Compound	Space group	System	Theory	Quadrupole coupling eQVzz/h of ¹¹B [MHz]	Net spin on the atom (in its Voronoi cell) [electrons]
boron nitride	#216	oxygen–vacancy defect pair (O<sub>N</sub>–v<sub>B</sub>), charge 0, spin 1, about C3v symmetry, nucleus: B with 4 N at 1.52 to 1.58 Å, 1.52 Å from the atom with the most spin, mean of 6 alike	r2SCAN on HSE06 geometries	-0.48	-0.004